Calculated properties

PBE+D3(BJ) run on In3P2As (100) surface [I-4m2], 8.5-Å-thick slab finished: electron affinity = 4.08 eV